compound; space group; system; method; result
Ca2AgIn5; I4/mmm; neutral In interstitial, 32-atom cell; rev-vdW-DF2; density of states within about 0.4 eV of the Fermi level 0.436 states/eV per atom
CoNi₃Cu₄; No. 99; -; r2SCAN meta-GGA; "density of states within about 0.4 eV of the Fermi level 0.648 states/eV per atom; spin polarisation near the Fermi level -53.16 %; largest spin moment on one atom 2.006 μB"
Hf₂TiTe₆; No. 164; neutral point defect V(Te) (site 2 of 3), calculated in a cell of 36 atoms; DFT-LDA; density of states within about 0.4 eV of the Fermi level 0.462 states/eV per atom
Mg₂Pd₅Al; No. 55; point defect Pb(Mg), substitution level 1/8; r2SCAN meta-GGA; density of states within about 0.4 eV of the Fermi level 0.229 states/eV per atom